r2SCAN gives ordered CoGa$_{0.75}$Al$_{0.25}$ (P4/mmm) a partial DOS of Co 3d states at E$_{F}$ per eV and Co atom of 0.43, a partial DOS of Ga 4s states at E$_{F}$ per eV and Ga atom of 0.010, a partial DOS of Ga 4p states at E$_{F}$ per eV and Ga atom of 0.11 and a partial DOS of Al 3p states at E$_{F}$ per eV and Al atom of 0.10. r2SCAN gives RuFeHfSc (F$\bar{4}$3m) a partial DOS of Sc 3d states at E$_{F}$ per eV and Sc atom of 0.34, a partial DOS of Hf 5d states at E$_{F}$ per eV and Hf atom of 0.40, a partial DOS of Fe 3d states at E$_{F}$ per eV and Fe atom of 0.88 and a partial DOS of Ru 4d states at E$_{F}$ per eV and Ru atom of 0.32. r2SCAN gives MnHfSi$_{2}$ (Pbam) a partial DOS of Hf 5d states at E$_{F}$ per eV and Hf atom of 0.29, a partial DOS of Mn 3d states at E$_{F}$ per eV and Mn atom of 0.43 and a partial DOS of Si 3p states at E$_{F}$ per eV and Si atom of 0.068. r2SCAN predicts that Tl3MnO6 (R-3) has a partial DOS of Tl 6s states at E$_{F}$ per eV and Tl atom of 0.085, a partial DOS of Tl 6p states at E$_{F}$ per eV and Tl atom of 0.026, a partial DOS of Mn 3d states at E$_{F}$ per eV and Mn atom of 0.62 and a partial DOS of O 2p states at E$_{F}$ per eV and O atom of 0.11. r2SCAN gives InPdY (Pnma) a partial DOS of Y 4d states at E$_{F}$ per eV and Y atom of 0.63, a partial DOS of Pd 4d states at E$_{F}$ per eV and Pd atom of 0.15, a partial DOS of In 5s states at E$_{F}$ per eV and In atom of 0.040 and a partial DOS of In 5p states at E$_{F}$ per eV and In atom of 0.50. r2SCAN gives Zr2Rh2In3 (C2/m) a partial DOS of Zr 4d states at E$_{F}$ per eV and Zr atom of 0.87, a partial DOS of Rh 4d states at E$_{F}$ per eV and Rh atom of 0.36, a partial DOS of In 5s states at E$_{F}$ per eV and In atom of 0.024 and a partial DOS of In 5p states at E$_{F}$ per eV and In atom of 0.32. r2SCAN predicts that CoRuAlGe (F-43m) has a partial DOS of Co 3d states at E$_{F}$ per eV and Co atom of 0.36, a partial DOS of Ru 4d states at E$_{F}$ per eV and Ru atom of 0.41, a partial DOS of Al 3p states at E$_{F}$ per eV and Al atom of 0.080, a partial DOS of Ge 4s states at E$_{F}$ per eV and Ge atom of 0.059 and a partial DOS of Ge 4p states at E$_{F}$ per eV and Ge atom of 0.11. r2SCAN predicts that Zr$_{4}$GeSb$_{7}$ (Pm) has a partial DOS of Zr 4d states at E$_{F}$ per eV and Zr atom of 0.37, a partial DOS of Ge 4s states at E$_{F}$ per eV and Ge atom of 0.045, a partial DOS of Ge 4p states at E$_{F}$ per eV and Ge atom of 0.11, a partial DOS of Sb 5s states at E$_{F}$ per eV and Sb atom of 0.023 and a partial DOS of Sb 5p states at E$_{F}$ per eV and Sb atom of 0.17.